Calculated properties

* Lu₃Ir(011) surface (Pnma): r²SCAN vacuum work function 3.04 eV
* PrRuGe (P4/nmm), (001) surface: r²SCAN vacuum work function 2.37 eV
* YOs2 (Fd-3m), (111) surface: GGA-PBE vacuum work function 2.73 eV
* TlHf₂TiS₆(0001) surface (P6̄2m): r²SCAN vacuum work function 5.36 eV